In2Ga3P4As in Cm, monoclinic, uniaxially strained by -2% along [100]; HSE06 hybrid DFT; volume: 23 Å³ per atom
Li2GaAlO4 in Pmn2_1, orthorhombic; HSE06 hybrid DFT; calculated band gap: 5.7 eV